Task: estimate the DFT (PBEsol) result for the band of the symmetric Si-H stretch of SiH2 bonded to Cl and Si (one mode per cell) at the reacting site after the step SiH2Cl2(g) → SiH2Cl* + Cl* (at two bonded surface atoms (bare Si and bare Si)) on otherwise H-covered Si(110) (1.3 nm² cell) (remark: the product may have lower forms).
Answer: average interatomic distance in the bonds that stretch 1.497 Å